First-principles data

[rev-vdW-DF2] reaction Rh(MeCp)(chd)* → Rh(cyclo[CH2CHCHCHCHCH])(MeCp)* + H* on Rh(111) precovered with 7.6 CO per nm², 1.57 nm² cell, chd: 1,3-cyclohexadiene (remark: this method missed its lab check on clean surfaces' barriers; the barrier may be too high, as the path starts above the reactants' lowest state; any barrier to entering the layer is left out): apparent activation energy relative to the gas-phase reactant = -1.28 eV
[rev-vdW-DF2] reaction Ru(C6H6)(tmm)* → Ru(cyclo[CCHCHCHCHCH])(tmm)* + H* on Ru(0001) precovered with 7.5 NH per nm², 1.59 nm² cell, tmm: trimethylenemethane (remark: this method missed its lab check on clean surfaces' barriers; the layer has a lower arrangement that the search missed; the barrier may be too high, as the path starts above the reactants' lowest state; any barrier to entering the layer is left out): apparent activation energy relative to the gas-phase reactant = -0.24 eV